Computed values

Crystal, Symmetry, System, Functional, Result
MgBeTe₂, "I4̄2d, tetragonal", "(101)-oriented surface, outermost layer a half layer of Te, subsurface Be", r²SCAN+rVV10, displacement of surface tellurium atoms away from the middle of the slab 0.19 Å
Al2Ge2O7, C2/c, "(11-1) surface, ending in 2 O over AlO", r2SCAN, displacement of surface oxygen atoms away from the middle of the slab -0.01 Å
Ge(TeO₃)₂, "P2₁/c, monoclinic", "(001)-oriented surface, outermost layer a half layer of O, subsurface a half layer of Ge, a half layer of O and O", r2SCAN, displacement of surface oxygen atoms away from the middle of the slab -0.13 Å
hexagonal tantalum disilicide, -, "(101̄1)-oriented surface, outermost layer a half layer of Si, subsurface Si", r2SCAN, displacement of surface silicon atoms away from the middle of the slab -0.17 Å
full-Heusler LuNi₂Sn, -, "(111)-oriented surface, outermost layer a half layer of Lu, subsurface Ni", r2SCAN, displacement of surface lutetium atoms away from the middle of the slab 0.03 Å
ε-Cu₃Sn, "Cmcm, orthorhombic", "(110)-oriented surface, outermost layer CuSn, subsurface 2 Cu, CuSn and 2 Cu", r2SCAN, displacement of surface copper atoms away from the middle of the slab -0.30 Å; displacement of surface tin atoms away from the middle of the slab 0.06 Å
Rb₂PtS₂, "Immm, orthorhombic", "(010)-oriented surface, outermost layer S, subsurface Rb₂Pt", r²SCAN+rVV10, displacement of surface sulfur atoms away from the middle of the slab -0.15 Å
Ta8Fe, I4/mmm, "(100) surface, ending in 3 Ta over Ta2Fe", r2SCAN, displacement of surface tantalum atoms away from the middle of the slab -0.15 Å
T-yttrium tantalate, "I4₁/a, tetragonal", "(001)-oriented surface, outermost layer 2 O, subsurface YTa", r2SCAN, displacement of surface oxygen atoms away from the middle of the slab -0.08 Å
La₃Si₆N₁₁, "P4bm, tetragonal", "(100)-oriented surface, outermost layer N, subsurface Si", r2SCAN, displacement of surface nitrogen atoms away from the middle of the slab 0.10 Å
Zn₂WO₄, "C2/c, monoclinic", "(010)-oriented surface, outermost layer 2 O, subsurface 2 Zn", r²SCAN+U, displacement of surface oxygen atoms away from the middle of the slab -0.01 Å
Bi₆RuO₁₂, "P1̄, triclinic", "(101̄)-oriented surface, outermost layer Bi, subsurface O and BiO", r2SCAN, displacement of surface bismuth atoms away from the middle of the slab -0.22 Å
orthorhombic yttrium indium oxide, -, "(121)-oriented surface, outermost layer O, subsurface 2 O", r2SCAN, displacement of surface oxygen atoms away from the middle of the slab -0.06 Å
michenerite (BiPdTe), -, "(110)-oriented surface, outermost layer a half layer of Te, subsurface BiPd₂Te", r²SCAN+rVV10, displacement of surface tellurium atoms away from the middle of the slab 0.04 Å
potassium metavanadate, "Pbcm, orthorhombic", "(100)-oriented surface, outermost layer K, subsurface O", r2SCAN, displacement of surface potassium atoms away from the middle of the slab -0.39 Å
Ti₂NbBi, "P4/mmm, tetragonal", "(100)-oriented surface, outermost layer a half layer of NbBi, subsurface 2 Ti", r2SCAN, displacement of surface niobium atoms away from the middle of the slab -0.44 Å; displacement of surface bismuth atoms away from the middle of the slab 0.15 Å
Dy₂CoGe₂, "C2/m, monoclinic", "(201̄)-oriented surface, outermost layer Dy, subsurface DyGe", r2SCAN, displacement of surface dysprosium atoms away from the middle of the slab -0.14 Å
Pr5Tl3, I4/mcm, "(101) surface, ending in Pr over Tl", r2SCAN, displacement of surface praseodymium atoms away from the middle of the slab -0.44 Å
Sc3MgIn2, C2/m, "(310) surface, ending in Sc3MgIn2 over Sc3MgIn2", r2SCAN, displacement of surface magnesium atoms away from the middle of the slab 0.09 Å
LaAg₂F₆, "C2/m, monoclinic", "(201̄)-oriented surface, outermost layer F, subsurface Ag, F and F", r2SCAN, displacement of surface fluorine atoms away from the middle of the slab -0.03 Å
CaTiN₂, "Pmmn, orthorhombic", "(001)-oriented surface, outermost layer Ca, subsurface N", r2SCAN, displacement of surface calcium atoms away from the middle of the slab -0.03 Å
TeSe2, C2, "(100) surface, ending in Se over Te", r²SCAN+rVV10, displacement of surface selenium atoms away from the middle of the slab 0.04 Å
Cu₂MoO₄, "Fddd, orthorhombic", "(001)-oriented surface, outermost layer Cu, subsurface 2 O", r2SCAN, displacement of surface copper atoms away from the middle of the slab -0.09 Å
NaCl-type mercury telluride, -, "(100)-oriented surface, outermost layer HgTe, subsurface HgTe", r²SCAN+rVV10, displacement of surface mercury atoms away from the middle of the slab -0.06 Å; displacement of surface tellurium atoms away from the middle of the slab 0.10 Å
half-Heusler TiFeSb, -, "(110)-oriented surface, outermost layer TiFeSb, subsurface TiFeSb", r2SCAN, displacement of surface titanium atoms away from the middle of the slab -0.15 Å; displacement of surface iron atoms away from the middle of the slab 0.01 Å; displacement of surface antimony atoms away from the middle of the slab 0.10 Å
Mg₂TiRh₅B₂, "P4/mbm, tetragonal", "(110)-oriented surface, outermost layer a half layer of Ti, subsurface MgRh₂", r2SCAN, displacement of surface titanium atoms away from the middle of the slab -0.18 Å
Ba₂ZnSbP, "P2₁/m, monoclinic", "(001)-oriented surface, outermost layer Ba, subsurface Sb", r²SCAN+rVV10, displacement of surface barium atoms away from the middle of the slab -0.16 Å
melilite-type Dy₂Be₂GeO₇, -, "(101)-oriented surface, outermost layer BeO (out of BeO₂), subsurface O (out of BeO₂) and DyO", r2SCAN, displacement of surface oxygen atoms away from the middle of the slab 0.05 Å; displacement of surface beryllium atoms away from the middle of the slab -0.15 Å
Pd₅Ge, "C2/m, monoclinic", "(001)-oriented surface, outermost layer a half layer of Pd, subsurface Pd and Pd", r2SCAN, displacement of surface palladium atoms away from the middle of the slab -0.53 Å
rutile nickel fluoride, -, "(100)-oriented surface, outermost layer F, subsurface Ni", r²SCAN+U, displacement of surface fluorine atoms away from the middle of the slab 0.03 Å
Er₅Au₂Bi, "I4/mcm, tetragonal", "(101)-oriented surface, outermost layer a half layer of Er, subsurface Er and Au", r2SCAN, displacement of surface erbium atoms away from the middle of the slab -0.20 Å
Ti3As, P42/n, "(100) surface, ending in Ti over As and Ti", r2SCAN, displacement of surface titanium atoms away from the middle of the slab -0.20 Å